orthorhombic CsLaCuTe$_{3}$(010) in Cmcm
functional: r2SCAN+rVV10
surface energy: 0.29 J/m²

hexagonal Y$_{3}$CuSnS$_{7}$(10$\bar{1}$1) in P6$_{3}$
functional: r2SCAN
remark: may be polar
surface energy: 0.66 J/m²

NO2F in Cmcm, (101) surface
functional: r2SCAN+rVV10
surface energy: 0.12 J/m²

triclinic Mg$_{3}$Cd$_{5}$Sb$_{8}$(10$\bar{2}$) in P1
functional: r2SCAN+rVV10
remark: may be polar
surface energy: 0.63 J/m²

monoclinic Li$_{2}$BaW$_{2}$O$_{8}$(110) in P2$_{1}$/c
functional: r2SCAN
surface energy: 0.44 J/m²

hexagonal MgNbB$_{4}$(0001) in P6/mmm
functional: PBEsol
surface energy: 1.73 J/m²

cubic Cu$_{3}$Ge$_{2}$Si$_{3}$P$_{6}$(110) in I$\bar{4}$3m
functional: r2SCAN
surface energy: 0.94 J/m²

Sb4Si3O12 in C2, (10-1) surface
functional: r2SCAN
remark: may be polar
surface energy: 0.77 J/m²

Cu8Al2Si in C2/m, (31-1) surface
functional: r2SCAN
surface energy: 1.60 J/m²

trigonal ZnInON(10$\bar{1}$1) in P3m1
functional: r2SCAN
remark: may be polar
surface energy: 1.54 J/m²

tetragonal AgCu$_{2}$TaSe$_{4}$(001) in P$\bar{4}$2m
functional: r2SCAN
surface energy: 0.37 J/m²

monoclinic Bi$_{4}$As$_{3}$Te(001) in Pm
functional: r2SCAN+rVV10
surface energy: 0.36 J/m²

Ca2H2Te in I4/mmm, (102) surface
functional: r2SCAN
surface energy: 0.53 J/m²

orthorhombic Y$_{3}$RuSe$_{2}$(010) in Immm
functional: r2SCAN
surface energy: 0.68 J/m²

beta″-MgAl$_{3}$(221)
functional: r2SCAN
surface energy: 0.92 J/m²

monoclinic Cs$_{3}$TaSb$_{8}$(11$\bar{1}$) in C2
functional: r2SCAN+rVV10
surface energy: 0.17 J/m²

V3B8 in Fmmm, (101) surface
functional: r2SCAN
surface energy: 3.03 J/m²

trigonal Zn$_{2}$NiTi$_{3}$O$_{9}$(10$\bar{1}$4) in P$\bar{3}$
functional: r2SCAN
surface energy: 0.97 J/m²

beta-HBO$_{2}$(112)
functional: r2SCAN
surface energy: 0.33 J/m²

D022 TaPd$_{3}$(114)
functional: r2SCAN
surface energy: 2.28 J/m²

rhombohedral NiTiO$_{3}$(11$\bar{2}$6) in R3c
functional: r2SCAN
remark: may be polar
surface energy: 1.54 J/m²

rhombohedral LiVCl$_{6}$(11$\bar{2}$3) in R$\bar{3}$
functional: r2SCAN+rVV10
remark: perhaps lowered by a distortion
surface energy: 0.24 J/m²

ErPt$_{2}$ Laves phase(311)
functional: r2SCAN
surface energy: 1.70 J/m²

tetragonal Tb$_{2}$MnVO$_{8}$(100) in I$\bar{4}$m2
functional: r2SCAN+rVV10
surface energy: 0.78 J/m²

cubic Mg$_{4}$P$_{6}$ON$_{12}$(100) in I$\bar{4}$3m
functional: r2SCAN
remark: may be polar
surface energy: 2.34 J/m²

monoclinic ScZr$_{4}$Os$_{5}$(20$\bar{1}$) in C2/m
functional: r2SCAN
surface energy: 2.83 J/m²

Mg3B2 in R-3m, (0001) surface
functional: r2SCAN+rVV10
surface energy: 0.89 J/m²

trigonal Mg$_{2}$BeSiB$_{2}$C$_{2}$(0001) in P3m1
functional: r2SCAN
surface energy: 1.79 J/m²

tetragonal WMoSi$_{4}$(001) in P4/mmm
functional: r2SCAN
surface energy: 2.58 J/m²

tetragonal Au$_{2}$Zn$_{3}$(112) in I4/mmm
functional: r2SCAN
surface energy: 0.82 J/m²

Li2Sr5Ca10Si4S18 in R-3m, (0001) surface
functional: r2SCAN+rVV10
surface energy: 0.26 J/m²

W3N in R-3c, (11-23) surface
functional: r2SCAN
surface energy: 2.62 J/m²